Simulation summary

* interstitial H in amorphous InGaZnO4 of low density (5.24 g/cm³), 168-atom sample no. 7: HISS (remark: a learned potential made the glass; not checked against measurements) Ec − E(+1/-1) between the ground-state sites of the two charge states (q = -1: hydride only) -0.42 eV, Ec − E(+1/-1), lowest-energy site for each charge state 0.11 eV